PET-MAD-S 1.6 (machine-learned potential) gives HfTi2NbN4 in #10 a bulk modulus of 245 GPa. GGA-PBEsol gives In5GaP5Sb in #156 a bulk modulus of 62 GPa. LDA predicts that WTaSi2 in #187 has a bulk modulus of 213 GPa. GGA-PBEsol predicts that palladium in #225 has a bulk modulus of 205 GPa. In the lab, it shows a bulk modulus of 195 GPa.